Calculated properties

| Crystal | Theory | Remark | Harmonic free energy of adsorption at 10 Pa (200 °C) [eV] | Harmonic free energy of adsorption at 10 Pa (300 °C) [eV] | Harmonic free energy of adsorption at 10 Pa (400 °C) [eV] |
|---|---|---|---|---|---|
| AlCl adsorbed on Ru(0001) | RPBE//rev-vdW-DF2 | the same calculation in rev-vdW-DF2 missed its lab check on binding energies | -1.48 | -1.25 | -1.02 |
| Si2H6 adsorbed on Si-terminated TiSi2(111) (Strukturbericht C54) | rev-vdW-DF2 | this method missed its lab check on binding energies; some starts fell apart, so it may be short-lived | 0.57 | 0.81 | 1.05 |
| HCN surface species on an WSi2(112) slab (tetragonal, Si-terminated) | optB88-vdW//rev-vdW-DF2 | the same calculation in rev-vdW-DF2 missed its lab check on binding energies; the surface itself rearranges | -0.23 | 0.04 | 0.31 |
| CH3I(ads) on Ti5Si3(0001) with Si/Ti termination | rev-vdW-DF2 | this method missed its lab check on binding energies; the program warned about an electronic state; some starts fell apart, so it may be short-lived | -0.15 | 0.07 | 0.28 |